Computed values

| compound | case | functional | remark | d(H_ads–Ir_surf), shortest [angstrom] |
|---|---|---|---|---|
| H/IrAl(110) (Al/Ir termination, F precoverage 11.7 nm⁻²) | surface cell area 1.02 nm² | rev-vdW-DF2 | the surface itself rearranges; the layer has a lower arrangement that the search missed; may include a further rebuilding of the surface | 1.62 |